Simulation summary

germanium (Ge), V_Ge–P_Ge center, total magnetic moment 1 μB for q = -2 and 0 μB for q = -3 by HSE06 + one-dimensional multiphonon theory (remark: less sure for a partly filled level; other routes probably dominate; such values missed their lab check badly, and real capture can be far faster) → direct MPE electron capture cross section at 300 K (initial charge -2) 2.6e-17 cm², direct MPE electron capture cross section at 150 K (initial charge -2) 2.7e-18 cm², direct MPE electron capture cross section at 450 K (initial charge -2) 6e-17 cm², Cn (300 K, direct multiphonon capture, defect charge q = -2 before capture) 6.5e-10 cm³/s, activation energy of the electron capture cross-section near 300 K, charge state -2 0.07 eV
B–O bond cleavage in B(OH)F-OSi(OH)₃ (a borosilicate glass cluster model) by H₂F₃⁻ in aqueous solution, microsolvated by 3 extra waters, 1 mol/L etchant, associative route by ωB97M-V/SMD//B3LYP-D4 (remark: this method missed its lab check) → electronic energy change on forming the reactant complex from the isolated reactants -62.2 kJ/mol, electronic energy change from the isolated reactants to the first TS (boron–fluorine bond formation and 2 hydrogen transfers) -45.8 kJ/mol, ΔE_elec of the intermediate (adduct) vs. separated reactants -105.9 kJ/mol, Eel(product complex) − Eel(separated reactants) -99.9 kJ/mol
4H-carborundum, N_C–Mg_Si center, 4H polytype, charge +1, spin 1, on the hexagonal site of C and the quasi-cubic site of Si, about Cs symmetry, nucleus: C with 4 Si at 1.88 to 1.90 Å, 2.9 Å from the atom with the most spin, mean of 2 alike by DD-PBE0 on HSE06 geometries → isotropic HFCC for ¹³C 4.30 MHz, ¹³C anisotropic hyperfine parameter b (A∥ = a + 2b) 3.12 MHz, integrated spin magnetization in the atom's Voronoi volume 0.058 electrons
rutile tin(IV) oxide [P4₂/mnm], Sb_Sn–N_O center, charge +1, spin 1/2, about Cs symmetry, nucleus: O with 1 Sb at 2.01 Å and 2 Sn at 2.09 to 2.13 Å, 2.62 Å from the atom with the most spin by r2SCAN on HSE06 geometries (remark: in a test radical the isotropic part was over 25% off the all-electron value) → ¹⁷O A_iso 5.35 MHz, ¹⁷O anisotropic HFCC A_aniso (A∥ = A_iso + 2A_aniso) -1.73 MHz
unmodified (-111) face of monoclinic-phase HfO₂, reaction Hf(Me2amd)2* + H(Me2amd)(g) → Hf(Me2amd)3* + H* (on O) (Me2amd = N,N'-dimethylacetamidinate) at a top Hf atom (originally bonded to 6 O), simulation cell with a 1.31 nm² cross-section parallel to the surface by r2SCAN+rVV10 (remark: not checked against measurements; a state may be metastable; crowded by its periodic images; the last uptake includes an O atom's return to its site) → reaction energy of the ligand's uptake -0.16 eV
Ru(tmm)(CO)3 adsorbed on Ru(10-15) precovered with 2.4 tmm per nm², 1.69 nm² cell, tmm: trimethylenemethane by rev-vdW-DF2 (remark: this method missed its lab check on clean surfaces; a ligand is bound by another atom than usual) → adsorption energy E_ads (negative = bound) -3.28 eV
wurtzite GaN [P63mc], Ca on Ga's site next to interstitial Li, charge 0, atom: Ca with 4 N at 2.22 to 2.24 Å, part of the defect by r2SCAN → ground-state Bader charge of Ca 1.43 e
Si-O bond breaking by OH⁻(aq) in SiO₂ modeled as a SiF₃-OSi(OH)₃ cluster, microsolvated by 4 extra waters, 1 mol/L etchant, associative route by r2SCAN-D4/SMD//B3LYP-D4 (remark: this method missed its lab check; the change with temperature is unreliable) → log10 of the per-bond transition state theory rate in s⁻¹ at 80 °C in 1 M etchant 4.1
bare anatase TiO2(101), reaction SiCl4 → SiCl3* + Cl* (dissociative adsorption), 1.16 nm² cell by r2SCAN+rVV10 → change in the outward cell dipole on forming the adsorbed products, relative to the surface before the step -0.12 e Å
interstitial C near the a-HfO₂/a-InGaZn₄O₇ interface, 1.1 Å into the amorphous InGaZn4O7 from interface 2, bonded to 3 O at charge +4, bonded to 1 In + 2 O at charge 0 by HSE06 (remark: one site in one model; includes a wider rearrangement of the stack; the defect moves or rebonds away from this site; not converged with the cell's size; its depth differs with its charge; this method missed its lab check) → effective electron correlation energy, U_eff, of the defect in charge state +2 2.24 eV, effective electron correlation energy, U_eff, of the defect in charge state +1 -2.30 eV
amorphous In-Ga-Zn oxide (In:Ga:Zn = 5:1:3), O atom (bonded to 3 In and 1 Zn; 3.06 Å from the defect) at an O vacancy (charge +2; the missing O was bonded to 2 In and 1 Ga; nearest metals In at 1.4 Å, In at 2.5 Å, Zn at 2.9 Å, Ga at 3.0 Å and Zn at 3.3 Å) by r2SCAN (remark: such values missed their lab check; a learned potential made the glass; includes a lasting rearrangement of the glass) → NQCC C_Q for ¹⁷O 1.64 MHz, asymmetry ηQ of the quadrupole coupling tensor 0.56
saddle point for the gas-phase SiH₂I₂ + HBr → SiHBrI₂ + H₂ protonolysis reaction, reaction path with spin multiplicity 1 by ωB97X-D3(BJ) → forming H–H bond length 0.91 Å, Mayer BO (H-H, forming) 0.45
tetragonal (P42/nmc) HfO2 with La on 12.5% of the cation sites and F on 6.25% of the anion sites, stress-free, one quasi-random Hf28La4O60F4 cell by HSE06 (remark: not checked against measurements; the tetragonal cell is distorted, and is tetragonal only on average) → calculated energy gap (counting any defect levels) 5.88 eV
aqueous hydrolysis of the Si–H bond of Si(OSiH₃)(SiH₃)₂–H with the help of NH₃ (Si native oxide model cluster), microsolvated by 3 extra waters, 1 mol/L etchant, associative route by PBE0-D3(BJ)/SMD//B3LYP-D4 (remark: this method missed its lab check) → ΔG‡(25 °C, largest rise from reactants or any earlier minimum) 56.6 kJ/mol, log10 of the per-bond transition state theory rate in s⁻¹ at 25 °C in 1 M etchant 2.9
In-Ga-Zn oxide (amorphous, 2:1:2 metal atomic ratio), In atom (bonded to 6 O; 3.04 Å from the defect) at interstitial H (charge +1; as a hydroxyl; nearest metals Zn at 2.4 Å, Zn at 2.5 Å, Zn at 2.5 Å, In at 2.6 Å and In at 3.0 Å) by HSE06 on r2SCAN geometries (remark: such values missed their lab check, which had only other elements; a learned potential made the glass; includes a lasting rearrangement of the glass) → nuclear quadrupole interaction constant C_Q(¹¹⁵In) 190 MHz
aluminium arsenide (AlAs), Ta_Al center, defect charge +2, concentration 1e20 cm⁻³, carrier-phonon scattering not included by HSE06 (partly with r2SCAN force constants) + T-matrix and Boltzmann transport (remark: the same calculation in r2SCAN missed its lab check on dopants that give free carriers; the defect's scattering is probably a little low; from a small supercell, whose images affect the defect strongly) → LTC at 300 K with a 20 nm boundary MFP 6.10 W/mK, LTC at 300 K with a 100 nm boundary MFP 11.1 W/mK, LTC at 300 K with a 1000 nm boundary MFP 16.8 W/mK
the reaction IrCp(CO)2* + O* → Ir(CO)2* + cyclo[CH(O)CHCHCHCH]* on Ir(111) precovered with 5.0 O per nm², 1.61 nm² cell by harmonic transition-state theory on r2SCAN+rVV10//rev-vdW-DF2 (remark: the same calculation in rev-vdW-DF2 missed its lab check on clean surfaces' barriers; an adsorbate's ring lies on the surface, and has nearly left its metal; the barrier may be too low, as DFT didn't follow the whole path; DFT didn't follow the whole path; may be too fast, as any rise to the separated fragments isn't counted) → log10 k_fwd (s⁻¹ per site, unit coverages) at 200 °C -2.7, log10 k_fwd (s⁻¹ per site, unit coverages) at 300 °C 0.2, log10 k_fwd (s⁻¹ per site, unit coverages) at 400 °C 2.2
SiH3CH3 adsorbed on Co/Si-terminated CoSi(100) precovered with 2.6 acac per nm², 1.56 nm² cell, acac: acetylacetonate by RPBE//rev-vdW-DF2 (remark: the same calculation in rev-vdW-DF2 missed its lab check on clean surfaces; it may split as it lands; the clean surface's cell may differ in width; it binds differently on the clean surface) → ΔΔE_ads vs. clean surface (positive = weaker binding) 0.66 eV
thermal ALD of CoAl on Al/Co-terminated CoAl(110) from Co2(CO)8, then Al(CH3)2Cl, then H2, doses: 10 Pa for 2 s then 100 Pa for 10 s then 100 Pa for 10 s, with 5 s purges by a mean-field microkinetic model on rev-vdW-DF2 (worse than guessing on published processes) (remark: this model missed its lab check; growth from the precursor alone may be false; the model has no sink for the precursor's carbon, so any that stays limits growth; by-products leave only because the model's crowding weakens their binding; unlimited, CVD-like growth from an endless supply of gas, off the film's composition, with solid C favoured) → net growth per cycle (GPC) of Al at 400 °C 14 atoms/nm²
MgZn3Se4 [P-43m], B on Zn's site, an ordered alloy by r2SCAN → dNN(B–Zn) at q = -1 2.04 Å, displacement of B from the lattice site in charge state -1 1.26 Å
reactant complex of the gas-phase oxidative addition Ru(CH3)Cp(CO) + CH3CH2I → Ru(C2H5)(CH3)CpI(CO), calculated as a singlet by PBE0-D3(BJ)//ωB97X-D3(BJ) (remark: not checked against measurements) → H − H(separated reactants) at 298 K -96.7 kJ/mol
an extra La atom in amorphous Y2Si2O7, mean over cells' lowest sites by HSE06 on r2SCAN geometries (remark: not checked against measurements; a learned potential made the glass) → (+3/+1) thermodynamic transition level above the valence band edge 4.11 eV
N dangling bond (backed by three Ga) with added OH near the interface of Si3N4 on the polar faces of GaN, 1.0 Å deep in GaN, interface 2, N-face (000-1) GaN/Si₃N₄ by TASK (remark: one site in one model; one charge is only metastable; the glass itself may hold the carrier; a lower structure may be missing; a nearby site is lower; a lower state of another sort isn't counted; its depth differs with its charge; the same calculation in HSE06 missed its lab check) → E(+1/0) − EV, with EV of GaN -0.14 eV
GaAs (F-43m) with Sn on 3.12% of the As sites (6.9×10²⁰ cm⁻³), periodic array of neutral dopants, at the undoped r2SCAN lattice, no spin-orbit coupling by HSE06 on r2SCAN geometries (remark: not checked against measurements) → penetration of the Fermi level into the valence band 0.195 eV, EC − EF 1.318 eV
aluminum (110) (clean starting surface, added chlorine coverage 6.7 nm⁻²), recoil ejection of Al from the surface, kick along the outward normal to the Al atom, which has 7 Al-Al and 2 Al-Cl bonds to the surface and lies 2.08 Å below the highest atom, 0.90 nm² cell at 0 K, one trajectory after a recoil of 8.192 eV, the departing fragment being the kicked atoms with any ligands that hung on them, less any that have broken away by r2SCAN molecular dynamics → perpendicular kinetic energy of the ejecting fragment, t = 7.15 fs 7.28 eV, perpendicular kinetic energy of the ejecting fragment, t = 15.41 fs 3.99 eV, perpendicular kinetic energy of the ejecting fragment, t = 28.81 fs 0.89 eV, perpendicular kinetic energy of the ejecting fragment, t = 56.86 fs 0.25 eV, perpendicular kinetic energy of the ejecting fragment, t = 92.4 fs 0.41 eV, perpendicular kinetic energy of the ejecting fragment, t = 119.67 fs 0.59 eV
Co(0001) (clean surface), ordered monolayer of the phosphonic acid C12H11O3P (R-PO(OH)2 → RPO3H* + ½ H2, R = biphenyl-4-yl) by r2SCAN+rVV10 on rev-vdW-DF2 geometries (remark: this kind of calculation missed its lab check) → surface density that minimises the energy per adsorbed molecule (3.17, 3.81 and 4.76 compared) 3.17 molecules/nm²
reduced-density amorphous InGaZnO₄ (ρ = 5.53 g cm⁻³), O atom (neighbours Ga at 1.80 Å (which has 4 O), In at 2.13 Å (5 O), In at 2.20 Å (5 O); 2.74 Å from the defect) at an O vacancy (charge 0; the missing O was bonded to 2 In and 2 Ga; nearest metals Ga at 1.8 Å, In at 1.9 Å, Ga at 2.4 Å, In at 2.6 Å and Ga at 3.4 Å) by LAK ΔSCF on r2SCAN geometries (remark: not checked against measurements; a learned potential made the glass) → O 1s binding energy relative to the average for oxygen in the defect-free film 0.33 eV
amorphous Ga-Zn mixed oxide with a molar Ga-to-Zn ratio of 5:1, Ga atom (bonded to 4 O at 1.80 to 1.93 Å), melt-quench model no. 7, without defects by HSE06 on r2SCAN geometries (remark: such values missed their lab check; a learned potential made the glass) → quadrupole interaction constant C_Q of the ⁷¹Ga nucleus -20.1 MHz
elemental silicon (Si), Rhᵢ center, charge +1, spin 1, about Td symmetry, nucleus: Si with 4 Si at 2.35 to 2.36 Å, 4.54 Å from the atom with the most spin, mean of 12 alike by HSE06 → integrated spin magnetization in the atom's Voronoi volume 0.021 electrons, s contribution to the site's PAW-sphere spin magnetisation 0.002 electrons, p-orbital spin population in the atom's PAW sphere 0.009 electrons, Nd↑ − Nd↓ in the atom's PAW sphere 0.001 electrons
rhombohedral lanthanum aluminium oxide, Hᵢ–Ca_La center, charge 0, atom: Ca with 1 H at 2.26 Å, 11 O at 2.42 to 2.98 Å and 2 Al at 3.05 to 3.06 Å, part of the defect by r2SCAN → ground-state Bader charge of Ca 1.59 e
Pd3 on S-deficient monolayer MoS₂ (freestanding, one S vacancy per 16 top S sites), unreacted with the surface by r2SCAN+rVV10 (remark: this method missed its lab check; only one of the forms has an atom in the vacancy; the flat form isn't level) → E(heaped or upright) − E(flat-lying) 3.22 eV
MoOBr₂(ads) → MoOBr(ads) + Br(ads) on Mo₃Si(110) (Si termination, O precoverage 11.8 nm⁻²), 1.35 nm² of surface per periodic cell by harmonic transition-state theory on rev-vdW-DF2 (remark: this method missed its lab check on clean surfaces' barriers; the surface itself rearranges; the layer rearranges into a higher form than its reference, and a lower one may exist; the layer has a lower arrangement that the search missed; the saddle has no imaginary mode on a rigid slab) → log10 kf(200 °C) in s⁻¹ 10.5, log10 kf(300 °C) in s⁻¹ 10.8, log10 kf(400 °C) in s⁻¹ 11.0